Simulation summary

PbCs2Si [Cmcm, #63] | DFT-PBEsol | DOS within ~0.2 eV of EF: 0.726 states/eV per atom
Zn2PdLaSi [Imm2, #44] | mBEEF | DOS within ~0.2 eV of EF: 0.467 states/eV per atom
CdSr2GeN [P21/m, #11] | DFT-PBEsol | DOS within ~0.2 eV of EF: 0.452 states/eV per atom
PtZrSe3Te [Cm, #8], under 1 GPa | r²SCAN+D3(BJ) | DOS within ~0.2 eV of EF: 0.205 states/eV per atom
SnPtCd [F-43m, #216], cell parameters taken from MgPtSn | r²SCAN+rVV10 | DOS within ~0.2 eV of EF: 0.361 states/eV per atom | ⟨vF⟩: 11.66 10⁵ m/s
MnB [Cmcm], +1.6% biaxial strain in the (010) plane | DFT-PBEsol | DOS within ~0.2 eV of EF: 0.577 states/eV per atom | ⟨vF⟩: 2.674 10⁵ m/s | degree of spin polarisation around EF: 12.75 % | highest spin magnetic moment among all atomic sites: 1.651 μB | E(ε) − E(0): 6.798 meV atom⁻¹ | half-trace of the in-plane stress tensor (compression negative): 8.427 GPa
AlTlPAs [I41md, #109] | SCAN | DOS within ~0.2 eV of EF: 0.344 states/eV per atom
Sn4CoPd2 [C2/m, #12], ε_biax = +1.5% in the (001) plane | DFT-PBEsol | DOS within ~0.2 eV of EF: 0.459 states/eV per atom | E(ε) − E(0): 2.708 meV atom⁻¹ | half-trace of the in-plane stress tensor (compression negative): 1.437 GPa
Sn4CuAu2 [C2/m, #12], under 2 GPa | DFT-PBEsol | DOS within ~0.2 eV of EF: 0.321 states/eV per atom
MoNb7 [P4/mmm, #123] | DFT (LDA) | DOS within ~0.2 eV of EF: 1.186 states/eV per atom
PdPtSi2 [P21/m, #11], ε_biax = +2.4% in the (010) plane | SCAN | DOS within ~0.2 eV of EF: 0.259 states/eV per atom
Ta2CN [I41/amd, #141] | revTPSS | DOS within ~0.2 eV of EF: 0.425 states/eV per atom